When sinoite (Si2N2O) (+1.5% biaxial strain in the (001) plane) is calculated with HSE06+BSE, the BSE refractive index at 589 nm is 1.923. Measurements on unstrained Si2N2O (sinoite, Cmc21) find a refractive index of 1.855 (at 589 nm, middle principal value).